We ran PBEsol on MAX-phase V2GaN (temperature: 300) and found that its share of the heat-carrying phonons' scattering that is by four-phonon collisions at 300 K by the Boltzmann equation in PBEsol is 7.0 % and its free path beyond which half of the heat is carried at 300 K by the Boltzmann equation in PBEsol is 24.1 nm.